When tetragonal CrMo<sub>4</sub>Nb (P4/mmm) is calculated with DFT-r2SCAN, the interband contribution to ε<sub>2</sub> at 0.5 eV is 50, the interband contribution to ε<sub>2</sub> at 0.75 eV is 41, the interband contribution to ε<sub>2</sub> at 1 eV is 48, the interband contribution to ε<sub>2</sub> at 1.25 eV is 64, the interband contribution to ε<sub>2</sub> at 1.5 eV is 42 and the interband contribution to ε<sub>2</sub> at 2 eV is 31.

When hexagonal Cu<sub>2</sub>Rh<sub>3</sub>La (P6/mmm) is calculated with DFT-r2SCAN, the interband contribution to ε<sub>2</sub> at 3 eV is 12 and the interband contribution to ε<sub>2</sub> at 5 eV is 6.7.

We ran DFT-r2SCAN on cubic Zn<sub>4</sub>MgGe (F-43m) and found that its interband contribution to ε<sub>2</sub> at 0.5 eV is 116, its interband contribution to ε<sub>2</sub> at 0.75 eV is 91, its interband contribution to ε<sub>2</sub> at 1 eV is 82, its interband contribution to ε<sub>2</sub> at 1.25 eV is 72, its interband contribution to ε<sub>2</sub> at 1.5 eV is 55 and its interband contribution to ε<sub>2</sub> at 2 eV is 28.

When HoNiGa2 (Cmcm) is calculated with DFT-r2SCAN, the interband contribution to ε<sub>2</sub> at 3 eV is 12 and the interband contribution to ε<sub>2</sub> at 5 eV is 9.0.

We ran DFT-r2SCAN on MgPd2Ga2 (P4/mbm) and found that its interband contribution to ε<sub>2</sub> at 0.5 eV is 47, its interband contribution to ε<sub>2</sub> at 0.75 eV is 24, its interband contribution to ε<sub>2</sub> at 1 eV is 23, its interband contribution to ε<sub>2</sub> at 1.25 eV is 27, its interband contribution to ε<sub>2</sub> at 1.5 eV is 29 and its interband contribution to ε<sub>2</sub> at 2 eV is 25.

We ran DFT-r2SCAN on monoclinic InAg<sub>8</sub>Cu<sub>2</sub> (C2/m) and found that its interband contribution to ε<sub>2</sub> at 0.5 eV is 80, its interband contribution to ε<sub>2</sub> at 0.75 eV is 26, its interband contribution to ε<sub>2</sub> at 1 eV is 10, its interband contribution to ε<sub>2</sub> at 1.25 eV is 5.3, its interband contribution to ε<sub>2</sub> at 1.5 eV is 3.2 and its interband contribution to ε<sub>2</sub> at 2 eV is 1.9.

We ran DFT-r2SCAN on tetragonal Zn<sub>4</sub>YSr<sub>3</sub> (P4/mmm) and found that its interband contribution to ε<sub>2</sub> at 3 eV is 6.2 and its interband contribution to ε<sub>2</sub> at 5 eV is 4.9.

When monoclinic HgAs<sub>2</sub> (C2/m) is calculated with r2SCAN+rVV10, the interband contribution to ε<sub>2</sub> at 0.5 eV is 7.0, the interband contribution to ε<sub>2</sub> at 0.75 eV is 12, the interband contribution to ε<sub>2</sub> at 1 eV is 16, the interband contribution to ε<sub>2</sub> at 1.25 eV is 16, the interband contribution to ε<sub>2</sub> at 1.5 eV is 18 and the interband contribution to ε<sub>2</sub> at 2 eV is 21.

We ran DFT-r2SCAN on cubic SnAgCaSr (F-43m) and found that its interband contribution to ε<sub>2</sub> at 3 eV is 9.3 and its interband contribution to ε<sub>2</sub> at 5 eV is 4.8.

We ran DFT-r2SCAN on monoclinic Pt<sub>4</sub>Pd<sub>3</sub>W<sub>2</sub> (C2/m) and found that its interband contribution to ε<sub>2</sub> at 3 eV is 33 and its interband contribution to ε<sub>2</sub> at 5 eV is 7.8.

We ran DFT-r2SCAN on half-Heusler CuMnSb and found that its interband contribution to ε<sub>2</sub> at 3 eV is 20 and its interband contribution to ε<sub>2</sub> at 5 eV is 9.2.

We ran r2SCAN+rVV10 on La8As3Te4S (R-3m) and found that its interband contribution to ε<sub>2</sub> at 0.5 eV is 23, its interband contribution to ε<sub>2</sub> at 0.75 eV is 19, its interband contribution to ε<sub>2</sub> at 1 eV is 8.4, its interband contribution to ε<sub>2</sub> at 1.25 eV is 3.5, its interband contribution to ε<sub>2</sub> at 1.5 eV is 1.9 and its interband contribution to ε<sub>2</sub> at 2 eV is 1.8.

When HfCo2P2 (I4/mmm) is calculated with DFT-r2SCAN, the interband contribution to ε<sub>2</sub> at 0.5 eV is 66, the interband contribution to ε<sub>2</sub> at 0.75 eV is 48, the interband contribution to ε<sub>2</sub> at 1 eV is 32, the interband contribution to ε<sub>2</sub> at 1.25 eV is 31, the interband contribution to ε<sub>2</sub> at 1.5 eV is 29 and the interband contribution to ε<sub>2</sub> at 2 eV is 20.

We ran DFT-r2SCAN on monoclinic IrY<sub>2</sub>Ge<sub>2</sub> (C2/m) and found that its interband contribution to ε<sub>2</sub> at 0.5 eV is 39, its interband contribution to ε<sub>2</sub> at 0.75 eV is 30, its interband contribution to ε<sub>2</sub> at 1 eV is 22, its interband contribution to ε<sub>2</sub> at 1.25 eV is 19, its interband contribution to ε<sub>2</sub> at 1.5 eV is 15 and its interband contribution to ε<sub>2</sub> at 2 eV is 16.

When orthorhombic SnPd<sub>4</sub> (Fdd2) is calculated with DFT-r2SCAN, the interband contribution to ε<sub>2</sub> at 0.5 eV is 70, the interband contribution to ε<sub>2</sub> at 0.75 eV is 38, the interband contribution to ε<sub>2</sub> at 1 eV is 32, the interband contribution to ε<sub>2</sub> at 1.25 eV is 27, the interband contribution to ε<sub>2</sub> at 1.5 eV is 22 and the interband contribution to ε<sub>2</sub> at 2 eV is 18.

We ran DFT-r2SCAN on BaPdIn (Pbcm) and found that its interband contribution to ε<sub>2</sub> at 3 eV is 9.3 and its interband contribution to ε<sub>2</sub> at 5 eV is 3.8.

When tetragonal Bi<sub>3</sub>CuPd<sub>12</sub> (P4/mmm) is calculated with DFT-r2SCAN, the interband contribution to ε<sub>2</sub> at 3 eV is 12 and the interband contribution to ε<sub>2</sub> at 5 eV is 6.3.

We ran DFT-r2SCAN on rhombohedral InZn<sub>2</sub>Ba (R3m) and found that its interband contribution to ε<sub>2</sub> at 3 eV is 12 and its interband contribution to ε<sub>2</sub> at 5 eV is 4.4.

When hexagonal SnTiScC (P6<sub>3</sub>mc) is calculated with DFT-r2SCAN, the interband contribution to ε<sub>2</sub> at 0.5 eV is 62, the interband contribution to ε<sub>2</sub> at 0.75 eV is 43, the interband contribution to ε<sub>2</sub> at 1 eV is 28, the interband contribution to ε<sub>2</sub> at 1.25 eV is 22, the interband contribution to ε<sub>2</sub> at 1.5 eV is 19 and the interband contribution to ε<sub>2</sub> at 2 eV is 21.

When BaPt2Zn4 (P42/mnm) is calculated with DFT-r2SCAN, the interband contribution to ε<sub>2</sub> at 3 eV is 12 and the interband contribution to ε<sub>2</sub> at 5 eV is 5.2.

We ran DFT-r2SCAN on hexagonal Hf<sub>4</sub>C<sub>2</sub>PS (P-6m2) and found that its interband contribution to ε<sub>2</sub> at 0.5 eV is 8.9, its interband contribution to ε<sub>2</sub> at 0.75 eV is 14, its interband contribution to ε<sub>2</sub> at 1 eV is 19, its interband contribution to ε<sub>2</sub> at 1.25 eV is 22, its interband contribution to ε<sub>2</sub> at 1.5 eV is 21 and its interband contribution to ε<sub>2</sub> at 2 eV is 14.

When tetragonal Au<sub>3</sub>AgBa<sub>2</sub>Ge<sub>4</sub> (P-4m2) is calculated with DFT-r2SCAN, the interband contribution to ε<sub>2</sub> at 3 eV is 11 and the interband contribution to ε<sub>2</sub> at 5 eV is 7.2.

When hexagonal Al<sub>6</sub>Zr<sub>2</sub>Y (P6/mmm) is calculated with DFT-r2SCAN, the interband contribution to ε<sub>2</sub> at 0.5 eV is 34, the interband contribution to ε<sub>2</sub> at 0.75 eV is 24, the interband contribution to ε<sub>2</sub> at 1 eV is 20, the interband contribution to ε<sub>2</sub> at 1.25 eV is 20, the interband contribution to ε<sub>2</sub> at 1.5 eV is 20 and the interband contribution to ε<sub>2</sub> at 2 eV is 18.

When CaAg2Ga3 (C2/m) is calculated with DFT-r2SCAN, the interband contribution to ε<sub>2</sub> at 3 eV is 13 and the interband contribution to ε<sub>2</sub> at 5 eV is 4.0.